First-principles data

DD-PBE0 gives interstitial O in amorphous In-Ga-Zn oxide (In:Ga:Zn = 2:1:2) (at a site where it rests at charge 0 as a peroxide ion, with O bonded to Ga at 1.88 Å, Zn at 2.01 Å, and O bonded to In at 2.12 Å, Zn at 2.16 Å, In at 2.50 Å) (remark: a learned potential made the glass; not checked against measurements, and a related check on crystals missed; one site in one model) a charge-state transition level (0/2-) under the CBM of 1.18 eV and a charge-state transition level (0/2-) referenced to the VBM of 2.06 eV.